Calculated properties

Compound	Symmetry	Case	Theory	Specific surface energy [J m⁻²]
AsGa₃NP (112̄0) surface	P3m1	film thickness 5.6 Å	SevenNet-l3i5 (machine-learned potential)	0.43